DFT results

crystal	symmetry	system	theory	remark	result
strontium calcium indium germanide (SrCa₂In₂Ge)	No. 63	(100)-oriented surface, top layer SrCa₂In₂Ge, then SrCa₂In₂Ge	DFT-r2SCAN	-	outward shift δz of outer Sr atoms with respect to mid-slab 0.10 angstrom; outward shift δz of outer Ca atoms with respect to mid-slab -0.27 angstrom; outward shift δz of outer In atoms with respect to mid-slab 0.09 angstrom; outward shift δz of outer Ge atoms with respect to mid-slab -0.21 angstrom
Ag₃(NO₃)₂(N₃)	No. 36	(110)-oriented surface, top layer Ag, then O	DFT-r2SCAN	-	isotropic part of the surface stress tensor (positive for tension) 0.2 N/m
calcium rhodium boride (CaRh₂B₂)	No. 70	(001)-oriented surface, top layer Rh, then CaB₂	DFT-r2SCAN	-	WF 3.21 eV
barium titanium antimonide (Ba₄TiSb₄)	No. 137	La_Ba	r²SCAN+rVV10 with HSE06 band edges	-	ZPL for capture of a valence-band hole (initial charge state 0) 0.76 eV; relaxation energy for hole capture in charge state 0 0.19 eV; average phonon energy ⟨ħω⟩ for hole trapping at a defect of charge 0 19 meV; Huang–Rhys factor S (lower bound, hole capture, q = 0) 10.1; classical energy barrier for hole capture by multiphonon emission at charge 0 0.43 eV; free-to-bound emission peak (radiative hole capture, initial q = 0) 0.57 eV
Tl₃BS₃	No. 11	N_S, site multiplicity 2, Wyckoff letter e, coordinates 0.33 0.25 0.57	DFT-HSE06	further charges may be stable	(+/-) level relative to the valence band maximum 0.70 eV; (+/-) level's depth below the conduction band minimum 1.06 eV
La-Pd-Al compound LaPdAl₄	No. 63	(010)-oriented surface, top layer 2 Al, then Al	DFT-r2SCAN	-	WF 4.18 eV
beta-thallium tellurite	-	Cr_Te, in the growth limit that most favours this defect	r²SCAN+rVV10 with HSE06 band edges	-	energy of defect formation with the Fermi level at the gap centre 1.39 eV
Ni5P2	P63cm	(10-11) surface, ending in Ni over NiP, Ni and P and, on the other side, ending in Ni over NiP and Ni2P	DFT-r2SCAN	-	γ_avg 1.73 J/m2; directionally averaged mean tensile surface stress f 1.7 N/m